First-principles data

Ga2AlInO6 (space group R3) by SevenNet-0+D3(BJ) (machine-learned potential) => shear modulus (Hill average) 80.15 GPa, Young's modulus (Hill average) 211.2 GPa, highest zone-centre vibration of the computed cell 661.1 cm⁻¹, energy of mixing from GaAlO3 and GaInO3 in the R-3 structure 27.22 meV/atom, Poisson's ratio (Hill average) 0.317, longitudinal speed of sound in a polycrystal 6.989 km/s
TiW3Fe8 (space group P3m1) by EAM (force field) => shear modulus (Hill average) 96.13 GPa, Young's modulus (Hill average) 253.4 GPa, elastic constant C11 373.5 GPa, elastic constant C12 164.8 GPa, elastic constant C13 161.2 GPa, elastic constant C33 368.0 GPa